First-principles data

crystal  symmetry  functional  V/N [Å³ per atom]
NiRhTi2  P4/mmm  MS-PBEl  14.1